Calculated properties

| Compound | Symmetry | Case | Method | Remark | Result |
|---|---|---|---|---|---|
| F on O's site in amorphous InGaZnO4 | - | Fermi level at the conduction band minimum, against ½F2 and ½O2 | r²SCAN | a learned potential made the glass; not checked against measurements; some sites trap no further electrons; some of its traps are shallow in r2SCAN, and may ionise in a larger cell | σ(E_f) over sites, q = -1 0.67 eV |
| Rh4/Cu(100) | - | not reacted with the substrate | r2SCAN+rVV10 | this method missed its lab check; a larger cell may hold a lower, longer shape | energy of the heaped or upright form less the flat-lying form 2.22 eV |
| SiI3OC(CH3)(CHC(CH3)(O))(a) fragmentation to SiI2OC(CH3)(CHC(CH3)(O))(a) + I(a) on (110)-oriented CsCl-type RuSi with Ru and Si in the terminating layer | - | - | harmonic transition-state theory on optB88-vdW//rev-vdW-DF2 | the same calculation in rev-vdW-DF2 missed its lab check on barriers; a lower, chelated state may have been missed; it probably has a faster way to split | log10 kf(200 °C) in s⁻¹ 10.5; log10 kf(300 °C) in s⁻¹ 10.9; log10 kf(400 °C) in s⁻¹ 11.1 |
| monoclinic HfO2 | P2_1/c | selenium-on-oxygen substitution, O site, CN = 3 (Hf), d_avg = 2.08 Å, M = 0 μB (q = +2), 1 μB (q = +1) | HISS | it has rearranged away from the named sites; one charge is never the lowest (negative U); the host also self-traps holes; such barriers missed their lab check, and real ones can be far lower | classical hole trapping barrier from configuration-coordinate potential energy curves, defect charge +1 before capture 0.16 eV; Eb (Marcus), hole capture, q = +1 0.09 eV |
| MoF⁻ formation by gas-phase elimination of atomic F from MoF2⁻ | - | - | ωB97M-V//ωB97X-D3(BJ) | not checked against measurements; a ground state's spin is unsure | ΔE of dissociation at 0 K 5.67 eV |
| pristine Si(100) with tilted dimers in a p(2×2) arrangement | - | Si3H8 adsorbed, surface cell area 1.18 nm² | r2SCAN+rVV10 | - | molecular ΔE_ads (negative for binding) -0.77 eV |
| gaseous SnCl2(OiPr) | - | name: dichloro(isopropoxo)tin | ωB97M-V//ωB97X-D3(BJ) | the ion is at best metastable | energy of the optimised cation relative to the vertically ionised molecule -1.00 eV |
| the aqueous cleavage of the Si-N bond of Si(NH2)3-NHSi(NH2)3 (a cluster model of silicon nitride) by water (helped by H3PO4) | - | 3 further explicit waters, etchant at 1 mol/L, associative path | ωB97M-V/SMD//B3LYP-D4 | this method missed its lab check; probably overstates the barrier, as another protonated group would leave first; ωB97M-V's Si-N barriers are far below those from measured etch rates | gas-phase electronic energy term in the Gibbs free energy barrier ΔG‡ at 25 °C 27.9 kJ mol⁻¹; implicit solvation contribution to the free energy barrier at 25 °C 30.8 kJ mol⁻¹; zero-point correction to the Gibbs free energy barrier at 25 °C -15.6 kJ mol⁻¹; thermal enthalpy term ΔH‡_therm of the Gibbs energy of activation at 25 °C 0.7 kJ mol⁻¹; contribution of the entropy of activation to ΔG‡ at 25 °C (−TΔS‡) -2.5 kJ mol⁻¹ |
| Zr at the (530)[001] Σ17 symmetric tilt GB in bcc Mo | - | one solute per 0.87 nm² of boundary area | GGA-PBEsol | only its sign in r2SCAN was checked against measurements | solute-induced change in the work of separation per solute atom in the Rice-Wang model, solute staying where cleavage leaves it (negative = embrittling) -0.21 eV |
| reaction Al(CH3CH(CH2)CH3)(acac)* → Al(acac)* + CH3CH(CH2)CH3* on Al-terminated RuAl(100) | - | acac: acetylacetonate | harmonic transition-state theory on r2SCAN+rVV10//rev-vdW-DF2 | the same calculation in rev-vdW-DF2 missed its lab check on barriers | log10 kf(200 °C) in s⁻¹ 0.5; log10 kf(300 °C) in s⁻¹ 2.6; log10 kf(400 °C) in s⁻¹ 4.1; log10 of the reverse rate constant in s⁻¹ at 300 °C, per site at unit coverages 11.9 |
| a-InZnO (In:Zn = 1:1) | - | O atom (neighbours Zn at 1.92 Å (which has 4 O), In at 2.18 Å (6 O), In at 2.23 Å (5 O), In at 2.38 Å (3 O); 3.76 Å from the defect) at an O vacancy (charge 0; the missing O was bonded to 2 In and 1 Zn; nearest metals In at 1.7 Å, Zn at 2.0 Å, In at 2.2 Å, In at 3.1 Å and Zn at 3.8 Å), 1 eV line broadening, absolute energy scale set by the measured peak of ZnO | LAK with a full core hole on r2SCAN geometries | not checked against measurements; a learned potential made the glass | oxygen K-edge photoabsorption cross section at peak 1 of 4 1.03 Mb; O K-edge absorption cross section at the 2nd of 4 peaks 0.83 Mb; O K-edge absorption cross section at the 3rd of 4 peaks 0.59 Mb; oxygen K-edge X-ray absorption cross section at peak 4 of 4 0.51 Mb |
| interstitial Mo in amorphous TiO2 | - | most stable site in each amorphous cell, cell-averaged | DD-PBE0 on r2SCAN geometries | not checked against measurements; a learned potential made the glass | (5+/6+) defect level above the top of the valence band 2.73 eV |
| O vacancy with added S near the amorphous Al2O3/amorphous InGaZnO4 interface | - | in the amorphous InGaZnO4, 0.7 Å away from interface 2 | HSE06 | one site in one model; a metastable level; the glass itself may hold the carrier; this method missed its lab check | +1/0 trap level above the valence band edge of amorphous InGaZnO4 0.98 eV |
| w-AlN:Gd with Gd at 8.33% of cation sites | - | (0001) film, -1% epitaxial strain, one Al44Gd4N48 SQS supercell | r2SCAN+rVV10 | - | average Born effective charge of Al perpendicular to the c axis 2.56 e; mean Born dynamical charge of Al along [0001] or [001] (c axis) 2.70 e; average Born effective charge of Gd perpendicular to the c axis 3.20 e; mean Born dynamical charge of Gd along [0001] or [001] (c axis) 3.32 e; average Born effective charge of N perpendicular to the c axis -2.61 e; mean Born dynamical charge of N along [0001] or [001] (c axis) -2.75 e |
| W(110) (clean surface) | - | reaction HfCpCl3 → Hf(C5H5)Cl2* + Cl* (HfCpCl3 = trichloro(cyclopentadienyl)hafnium) at a full inhibitor layer of bis(dimethylamino)dimethylsilane (bound by SiMe2(NMe2)2 → SiC4H12N* + C2H6N*; 1.3 per nm²), less one molecule per cell,, 1.48 nm² surface unit cell, gas-phase pressure of 10 Pa | transition-state theory on rev-vdW-DF2//r2SCAN+rVV10 | not checked against measurements; an upper limit; with estimated vibrations | log₁₀ of the net reaction rate per surface site (s⁻¹) at 150 °C, side reactions ignored 4.1; log₁₀ of the net reaction rate per surface site (s⁻¹) at 250 °C, side reactions ignored 4.1; log₁₀ of the net reaction rate per surface site (s⁻¹) at 350 °C, side reactions ignored 3.9 |
| aqueous equilibrium [Co(H2O)6]³⁺ + C6H5O7³⁻ ⇌ [Co(C6H5O7)(H2O)3] + 3 H2O | - | ligand, in any protonation state: citrate | ωB97M-V/SMD//B3LYP-D4 with 12 explicit outer waters | this method missed its lab check; the method's mean absolute error on like measurements is 1.8 log units | log₁₀ K_bind (25 °C) 22.2; standard Gibbs energy of reaction (ΔrG°) at 25 °C -126.6 kJ mol⁻¹ |
| O vacancy near the interface of HfO2/SiO2 on Si(110) | - | 0.6 Å into the amorphous SiO2 from interface 2, the first interface of SiO2 with HfO2, at a site bonded to 2 Hf + 1 Si | TASK | one site in one model; a metastable level in HSE06; not converged with the cell's size; the same calculation in HSE06 missed its lab check | Fermi energy relative to the Si VBM at which charge states +1 and 0 are equally stable 0.19 eV |
| breakdown of CNH2 already adsorbed on ruthenium (10-15) into NH2* and adsorbed C | - | - | rev-vdW-DF2 | this method missed its lab check | Ea from the adsorbed reactant 1.01 eV |
| MgAl2O4 spinel | - | boron-on-oxygen substitution, Δμi = 0 for all elements, relative to the elemental phases | rev-vdW-DF2 with HSE06 band edges | an unsure finite-size correction; not checked against measurements | energy of defect formation with the Fermi level at the gap centre 9.95 eV; thermodynamically stable charge state at EF = E_VBM + Eg/2 3 e |
| amorphous mixed oxide of indium, gallium and zinc in the atomic proportions 1:3:2 | - | O atom (bonded to 1 In and 2 Ga; 2.78 Å from the defect) at an O vacancy holding one H (charge -1; as H on metal; the missing O was bonded to 1 In, 1 Ga and 2 Zn; nearest metals Ga at 1.5 Å, Zn at 1.9 Å, Zn at 2.6 Å, In at 2.7 Å and Ga at 3.6 Å) | HSE06 on r2SCAN geometries | such values missed their lab check; a learned potential made the glass; it may ionize in a larger cell; metals trap two of the electrons, and in HSE06 such forms are almost never as stable as charge +1 | C_Q(¹⁷O) 5.75 MHz |
| the aqueous oxidation of the Ge-H bond of Ge(GeH3)2F-H (a cluster model of germanium) by peracetic acid | - | 3 further explicit waters, etchant at 1 mol/L, multistep oxidation | ωB97M-V/SMD//B3LYP-D4 | this method missed its lab check; probably too high, as this functional overestimates saddles with a long O-O bond | Gibbs energy of the second transition state relative to the separated reactants (Ge-O forms, H-O forms, Ge-H breaks, Ge-O breaks and O-O breaks, 25 °C) 124.8 kJ/mol |
| Sn_In-H complex near the a-Al2O3/a-In3GaZn2O8 interface | - | in the amorphous In3GaZn2O8, 6.6 Å away from interface 1 | r²SCAN | one site in one model; not checked against measurements | Eb(H) at EF = EV of a-In3GaZn2O8 (vs. free H atom, Eb > 0 means bound) 4.34 eV; binding energy of H relative to a free H atom (positive if bound), Fermi level at midgap of amorphous In3GaZn2O8 3.75 eV; detachment energy of hydrogen as a free atom when the Fermi level lies at the conduction band edge of amorphous In3GaZn2O8 3.15 eV |
| gas-phase ion-pair formation e⁻ + BCpCl2 → BCpCl⁺ + Cl⁻ + e⁻ | - | - | CCSD(T)//ωB97X-D3(BJ) | not checked against measurements | 0 K thermochemical limit for the reaction 6.56 eV |
| zinc-blende Al0.75Sc0.25N co-doped with 2.08% Mg on the cation sublattice and 2.08% O on the anion sublattice | - | fully relaxed Al35Sc12MgN47O supercell, one special quasi-random structure | r2SCAN+rVV10 | - | mean atomic charge of Al from Bader analysis 2.48 e; mean atomic charge of Sc from Bader analysis 1.87 e; mean atomic charge of Mg from Bader analysis 1.69 e; mean atomic charge of N from Bader analysis -2.33 e; mean atomic charge of O from Bader analysis -1.59 e |